DFT results

PET-OMat-S (machine-learned potential) gives scandium tantalate (ScTaO4) (I-4m2, #119) (-1.5% uniaxial strain along [100]) a strain energy per atom of 2.860 meV atom⁻¹ and an applied uniaxial stress (σ > 0 for tension) of -4.434 GPa.
hybrid DFT (HSE06) gives NaCuSe (P4/nmm, #129) a theoretical minimum vertical band gap of 1.274 eV.